Within r²SCAN, BaCrO3 in P4/mbm is found to have a bulk modulus of 170 GPa.
Within r²SCAN, In$_{3}$Rb in P4/mmm is found to have a formation energy of -0.12 eV per atom.
Within r²SCAN, Cd$_{3}$HgTl$_{2}$Te$_{5}$ in Pm is found to have an electronic permittivity by r2SCAN of 10.56.
Within r²SCAN, Ru$_{2}$CaO$_{6}$ in Pnma is found to have a shear modulus of 86 GPa and a Young's modulus of 216 GPa.
Within HSE06, Ti$_{2}$Sc$_{2}$O$_{7}$ in C2/m is found to have a magnetic moment of 0.00 μB per atom.
Y3MnO6 in C2/c, #15 was studied in r2SCAN+U, where its magnetic moment equals 0.00 μB per atom.
Within PBEsol+DMFT at 600 K with a fixed double counting, paramagnetic, MnNbC in P4/nmm (double counting: fixed, bands: pbesol, kelvin: 600) is found to have a paramagnet's gap by DMFT of 0.0 eV, a mass enhancement by DMFT of 3.51, an electronic heat capacity coefficient γ by DMFT, per formula unit of 35.4 mJ/(mol K²), a paramagnet's largest lasting local moment along one axis by DMFT of 1.53 μB and a largest instantaneous local moment along one axis by DMFT of 2.44 μB.
V$_{3}$BaNS$_{4}$ in P1 was studied in r²SCAN, where its density equals 4.38 g/cm³, its energy above competing phases equals 188 meV/atom, its cohesive energy equals 4.99 eV/atom and its states at Fermi level equals 0.24 per eV per atom.
Within r²SCAN, Mn$_{8}$V$_{2}$Nb$_{3}$Sc$_{2}$ in I$\bar{4}$ is found to have a magnetic moment of 0.00 μB per atom.
RhBa$_{3}$As$_{3}$ in Cmme was studied in r²SCAN, where its formation energy equals -1.02 eV per atom.
Within r²SCAN, W$_{4}$Ge$_{3}$ in P4/mmm is found to have a magnetic moment of 0.00 μB per atom.
Within r2SCAN+DMFT at 600 K with a fixed double counting, NbV3Pd8 in Pmmm (double counting: fixed, bands: r2scan, kelvin: 600) is found to have a magnetic ions' share of the states at the poorer edge of the gap by DMFT, taken as 0 if there is no gap or a wide band sets it of 0.00 %.